Simulation summary

formula & space group & case & method & result \\
\hline
ZrTe2 & C2/m & (010) surface, 7.7 Å film & DFT (PBEsol) & surface energy 0.94 J/m² \\
Tb2Co2Al & Immm & (100) surface, 8.1 Å film & DFT (PBEsol) & work function 3.39 eV \\
ZrGe & Cmcm & (010) surface, 5.0 Å film & DFT (PBEsol) & work function 3.55 eV \\
AuAsO3(100) & C2/m & 9.7 Å film & hybrid DFT (HSE06) & electron affinity 5.33 eV \\
YScAu2Ga2 & - & thin (11-20)-oriented layer, about 9 Å thick, with Ag for the outermost Au & rev-vdW-DF2 & density of states within about 0.2 eV of the Fermi level 0.592 states/eV per atom \\
YRh3Sn2 & P6mm & neutral Rh-on-Sn antisite, 36-atom cell & hybrid DFT (HSE06) & density of states within about 0.4 eV of the Fermi level 0.376 states/eV per atom \\
SnGe6Si & R3m & C substituting for Ge (site 1 of 6), 1 in 24 & DFT (PBEsol) & density of states within about 0.4 eV of the Fermi level 0.100 states/eV per atom \\
Sr4Mg3Zn2 & C2/m & - & r2SCAN+rVV10 & formation energy -0.09 eV per atom \\